DFT results

Mn4Fe4PdPtNi2 (No. 8) | r²SCAN (remark: doubtful: it includes the strain energy of another functional's geometry) | mixing enthalpy with respect to Amm2 Mn2Fe2PtNi and Amm2 Mn2Fe2PdNi -3.384 meV per atom